First-principles data

Task: estimate the PBEsol on HSE06 geometries result for a Ga dangling bond (backed by three N) with Si in place of the Ga (charge 0; 0.5 Å into the Al0.25Ga0.75N from the interface at the metal face (0001) of Al0.25Ga0.75N; nearest its centre are Si at 0.0 Å, N at 1.9 Å and N at 1.9 Å) in a stack of SiO2/Al0.25Ga0.75N stack with interfaces on the polar Al0.25Ga0.75N faces (remark: atoms' shifts narrowly missed their lab check; one small model of the interface).
Answer: defect-induced initial-state Ga 2p core-level shift for one atom 3.2 Å from the defect center 0.12 eV, defect-induced initial-state O 1s core-level shift for one atom 3.2 Å from the defect center 0.22 eV, defect-induced Al 2p core-level binding energy shift (initial-state approximation, single atom at 3.3 Å from the defect centre, lower-valued of 2 groups there) 0.05 eV, change in Al 2p binding energy on introducing the defect (initial-state model, single atom, higher in value of 2 kinds of site 3.3 Å from the defect centre) 0.14 eV, average initial-state Ga 2p BE shift due to the defect for 2 atoms 3.3 Å from its center 0.05 eV and defect-induced initial-state N 1s core-level shift for one atom 3.4 Å from the defect center -0.06 eV